* Na2LiSbSe3 [Pna21]: r²SCAN+rVV10 average volume per atom 26.2 Å³/atom
* Cl1 F4 N1 O2 [I4/mcm, no. 140]: r²SCAN+D4 average volume per atom 14.0 Å³/atom
* Cs1 I3 [Pnma, no. 62]: time-dependent r²SCAN energy loss at the strongest EEL peak by time-dependent density functional theory 18.3 eV
* CuSeS [Pca21]: r²SCAN mass per unit volume 5.47 g/cc, E_compound − E_competing phases 51 meV atom⁻¹, cohesion energy 3.26 eV/atom, DOS at EF 0.54 per eV per atom